DFT results

Task: estimate the r2SCAN+U result for Cu3Co3O8 (C2/m).
Answer: formation energy -0.97 eV/atom

Task: estimate the r²SCAN result for CuGa3O5 (P63mc).
Answer: ρ 6.03 g/cm^3, energy relative to the most stable decomposition products 211 meV/atom, cohesive energy 4.58 eV/atom and DOS at EF 0.05 per eV per atom

Task: estimate the r2SCANh result for N₄OTa₂Ti (Pmma).
Answer: net magnetic moment μ 0.00 μ_B/atom

Q: What does r2SCAN+rVV10 give for MgSb₂Sn₂ (P-3m1)?
A: The ρ is 6.00 g/cm^3, the energy relative to the most stable decomposition products is 22 meV/atom, the cohesive energy is 3.02 eV/atom and the DOS at EF is 0.21 per eV per atom.

Q: What does r²SCAN give for the (110) surface of La2MgGeO6 (P-1)?
A: The E_surf is 1.36 J m⁻².

Task: estimate the HSE06 result for Al₆In₅O₁₈Sc (Pmc2₁).
Answer: volume per atom 9.7 Å³ per atom

Task: estimate the r2SCAN+U result for cubic Mn-I boracite (B₇IMn₃O₁₃).
Answer: stabilisation energy of the lowest-energy order found (collinear or non-collinear) with respect to the candidate's own magnetic order 0.0 meV per magnetic atom, energy lowering due to spin noncollinearity with the structure frozen 0.0 meV per magnetic atom, E(lowest collinear) − E(noncollinear) 0.0 meV per magnetic atom, E(lowest coplanar or collinear) − E(noncoplanar) 0.0 meV per magnetic atom, energy of the FM state above the lowest magnetic order (collinear or noncollinear) 16 meV per magnetic atom and magnetization allowing for noncollinear spins 0.00 T

Q: What does r2SCAN+rVV10 give for AlPdScTe₅ (P3m1)?
A: The ρ is 5.93 g/cm^3, the energy relative to the most stable decomposition products is 25 meV/atom, the cohesive energy is 3.84 eV/atom and the DOS at EF is 0.28 per eV per atom.

Task: estimate the r2SCAN+rVV10 result for As₄Cu₃W (P-6m2).
Answer: formation energy 0.07 eV/atom

Task: estimate the r²SCAN result for GdIrO₃ (I4/mmm).
Answer: volume per atom 13.3 Å³ per atom

Q: What does DD-r2SCANH give for Ca2(C2O4)(O2) (C2/m)?
A: The difference between the lowest direct and fundamental band gaps (E_dir − Eg) in DD-r2SCANH is 0.52 eV.

Q: What does r²SCAN give for In₂MgN₄Si (Pna2₁)?
A: The formation energy is -0.68 eV/atom.

Q: What does r²SCAN give for CFe₇W (I-4m2)?
A: The compression modulus is 201 GPa.

Q: What does r²SCAN give for CCo₄Fe₄(101) surface (I4/mmm)?
A: The E_surf is 2.19 J m⁻².

Q: What does r²SCAN give for Ir₇Ni (Fm-3m)?
A: The shear modulus of elasticity is 209 GPa and the modulus of elasticity in tension is 524 GPa.

Task: estimate the PBEsol+DMFT at 600 K, paramagnetic result for C₂CaFeO₆ (P-1) (double counting: following, kelvin: 600).
Answer: calculated energy gap of the paramagnetic state from dynamical mean-field theory 3.2 eV, maximum persistent local magnetic moment along one axis in the paramagnetic state (DMFT) 3.90 μB and largest DMFT instantaneous local moment m_inst along the spin quantisation axis 3.88 μB